GaAlNa2Se4 in #82 by MS2 (remark: doubtful: it includes the strain energy of another functional's geometry) -> energy of mixing from NaAlSe2 and NaGaSe2 in the I-42d structure 0.358 meV/atom